[DD-PBE0 on HSE06 geometries] 4H-SiC [P63mc], interstitial N, 4H polytype, charge +2, spin 1/2, about Cs symmetry, nucleus: C with 4 Si at 1.83 to 1.90 Å, 2.71 Å from the atom with the most spin, mean of 2 alike: ¹³C Fermi contact term a = 8.54 MHz, b(¹³C) (where A∥ = a + 2b) = 2.17 MHz, Voronoi spin population of the atom = 0.017 electrons